| Formula | Space group | Case | Functional | Remark | Result | measured |
|---|---|---|---|---|---|---|
| Al | Fm-3m | - | PET-OMAD-S (machine-learned potential) | - | shear modulus (VRH average) 37.25 GPa; Young's modulus E in the Hill approximation 96.98 GPa; second-order elastic constant C$_{11}$ 122.0 GPa; second-order elastic constant C$_{12}$ 61.32 GPa; second-order elastic constant C$_{44}$ 42.71 GPa | shear modulus = 25.5 GPa (293 K, 99.99% purity), Young's modulus = 70 GPa (fcc), C11 = 112 GPa (single crystal, 293 K), C12 = 62 GPa (fcc, single crystal, 298 K), C44 = 28.4 GPa (fcc, single crystal, 298 K) |
| Y$_2$NiO$_4$ | No. 139 | - | MACE-MPA-0 (machine-learned potential) | - | shear modulus (VRH average) 54.45 GPa; Young's modulus E in the Hill approximation 144.2 GPa; second-order elastic constant C$_{11}$ 242.7 GPa; second-order elastic constant C$_{12}$ 144.4 GPa; second-order elastic constant C$_{13}$ 57.42 GPa; second-order elastic constant C$_{33}$ 241.1 GPa | - |
| ZnHgSeTe | No. 156 | on the lattice of CdHgSeTe | r²SCAN | doubtful | shear modulus (VRH average) 13.22 GPa; Young's modulus E in the Hill approximation 34.29 GPa; second-order elastic constant C$_{11}$ 41.41 GPa; second-order elastic constant C$_{12}$ 23.51 GPa; second-order elastic constant C$_{13}$ 14.44 GPa; second-order elastic constant C$_{33}$ 68.21 GPa | - |
| zirconium monogermanide (ZrGe) | No. 225 | - | PET-MAD-S 1.6 (machine-learned potential) | - | shear modulus (VRH average) 33.39 GPa; Young's modulus E in the Hill approximation 91.37 GPa; second-order elastic constant C$_{11}$ 268.9 GPa; second-order elastic constant C$_{12}$ 38.99 GPa; second-order elastic constant C$_{44}$ 9.54 GPa; Poisson's ratio (Voigt–Reuss–Hill average) 0.368 | - |
| InGa2AlO6 | R3 | - | MACE-MPA-0+D3(BJ) (machine-learned potential) | - | shear modulus (VRH average) 88.50 GPa; Young's modulus E in the Hill approximation 230.3 GPa; second-order elastic constant C$_{11}$ 351.1 GPa; second-order elastic constant C$_{12}$ 162.6 GPa; second-order elastic constant C$_{13}$ 112.2 GPa; second-order elastic constant C$_{33}$ 283.6 GPa | - |
| InLi$_3$O$_2$ | No. 166 | - | SevenNet-0 (machine-learned potential) | doubtful: it relaxed to a cell whose proportions differ from the given one's by over 8% | shear modulus (VRH average) 5.08 GPa; Young's modulus E in the Hill approximation 14.70 GPa; second-order elastic constant C$_{11}$ 73.20 GPa; second-order elastic constant C$_{12}$ 51.55 GPa; second-order elastic constant C$_{13}$ 29.64 GPa; second-order elastic constant C$_{33}$ 60.49 GPa | - |
| TiRuTe | F-43m | on the lattice of TiFeTe | GGA-PBEsol | - | shear modulus (VRH average) 71.52 GPa; Young's modulus E in the Hill approximation 197.7 GPa; second-order elastic constant C$_{11}$ 375.2 GPa; second-order elastic constant C$_{12}$ 230.7 GPa; second-order elastic constant C$_{44}$ 71.05 GPa | - |
| GeSSe | Pc | - | PET-MAD-S 1.6 (machine-learned potential) | - | shear modulus (VRH average) 15.05 GPa; Young's modulus E in the Hill approximation 36.93 GPa; frequency of the highest optical mode at Γ in the computed cell 384.2 1/cm; total energy with respect to the I212121-ordered phase 0.777 meV/atom | - |
| GaSc$_3$N$_4$ | No. 123 | - | GGA-PBE | - | shear modulus (VRH average) 139.8 GPa; Young's modulus E in the Hill approximation 338.6 GPa; second-order elastic constant C$_{11}$ 398.0 GPa; second-order elastic constant C$_{12}$ 61.79 GPa; second-order elastic constant C$_{13}$ 123.5 GPa | - |
| InAl$_3$O$_6$ | No. 148 | on the lattice of GaAl3O6 | r²SCAN | - | shear modulus (VRH average) 138.1 GPa; Young's modulus E in the Hill approximation 353.7 GPa; second-order elastic constant C$_{11}$ 550.0 GPa; second-order elastic constant C$_{12}$ 209.7 GPa; second-order elastic constant C$_{13}$ 132.0 GPa | - |
| MgZnHf$_2$O$_6$ | No. 146 | - | DFT-LDA | - | shear modulus (VRH average) 67.65 GPa; Young's modulus E in the Hill approximation 180.2 GPa; second-order elastic constant C$_{11}$ 322.9 GPa; second-order elastic constant C$_{12}$ 169.6 GPa; second-order elastic constant C$_{13}$ 104.3 GPa | - |
| Pb4Se3S | Pm-3m | - | optB88-vdW | - | shear modulus (VRH average) 28.26 GPa; Young's modulus E in the Hill approximation 71.45 GPa; second-order elastic constant C$_{11}$ 125.1 GPa; second-order elastic constant C$_{12}$ 13.21 GPa; second-order elastic constant C$_{44}$ 17.21 GPa | - |